Calculations on Sc impurity at the bcc Mo Σ7 (321)[-111] symmetric tilt GB (solute swapped for a Mo atom 3.6 Å from the plane of the boundary, one per 0.93 nm² of boundary area) with DFT-r2SCAN (remark: this method missed its lab check) yield a dopant or impurity segregation energy, bulk Mo substitutional site as zero (negative if trapped) of 0.04 eV.